Computed values

According to PBEsol, TaMoN₂ (Imm2, no. 44) has a phonon-limited resistivity at 300 K of 21.0 μΩ cm.